Calculated properties

trigonal In5GaSe6 (P3m1), point defect Si_In (site 2 of 5), 1 in 20 / r2SCAN+rVV10 / calculated HOMO-LUMO gap 0.000 eV